Formula  Functional  Minimum distance across the interface d_min [Å]  Interfacial dipole energy [eV]
Co2FeGa(100) (Fm-3m)/Al2O3(100) (C2/m)  r2SCAN+rVV10  2.10  1.12